Computed values

crystal  space group  theory  bulk elastic modulus [GPa]
IrLiMgSn  F-43m  PBEsol  111
Hf3VC4  I4/mmm  PET-OMat-S (machine-learned potential)  243
Mg2CdHgSe4  Pm  r2SCAN  26
Pt2RhSc  P4/mmm  PBEsol  224
SrCaAlGa  F-43m  HSE06  34
BaCsF3  R3c  PET-MAD-S 1.6 (machine-learned potential)  30
ordered Sr0.5Ca0.5Al2O4  F-43m  MACE-MPA-0 (machine-learned potential)  158
V2PtGa  P4/mmm  MACE-MPA-0 (machine-learned potential)  168
AgHf2Ti  P4/mmm  HSE06  112
CoCuIn3  P3m1  SevenNet-0 (machine-learned potential)  93
P4SnTl2Zn  I-42m  PBEsol  63
AgS2Y  P3m1  PBEsol  73